Calculations on the protonolysis reaction In(CH₃)₃ + (CH₃)₃CNH₂ → In((CH₃)₃CNH)(CH₃)₂ + CH₄ in the gas phase with PBE0-D3(BJ)//ωB97X-D3(BJ) yield a 298 K reaction enthalpy of -43.9 kJ mol⁻¹.